Within HSE06 hybrid DFT, a Si dangling bond (backed by three O) near the interface of SiO2 on Si(001) (model 3) (3.6 Å into the amorphous SiO2 from interface 2, total charge 0, reaction: Si-H + NH3 → Si-NH2 + H2) (remark: one path at one site in one model; an end point may not be fully relaxed; the reactants have a lower arrangement; not checked against measurements) is found to have an Ea,fwd of 1.41 eV. The reaction In-O + HBr → In-Br + H-O of one molecule with one In-O bond in amorphous In2O3 (lowest found in a search over such bonds) was studied in PBE0-D3(BJ) on r²SCAN+rVV10 geometries (remark: the same calculation in r2SCAN+rVV10 missed its lab check on reaction energies; a learned potential made the glass; the search is unsure in glasses with a metal; the attacked bond doesn't fully break), where its overall reaction energy from the free gas molecule and guest-free glass to the product (negative if downhill) equals -0.68 eV.